DFT results

Formula & Space group & Theory & Calculated bandgap [eV] \\
\hline
HfPdAs & P6̄2m, #189 & r2SCAN meta-GGA & 0.00 \\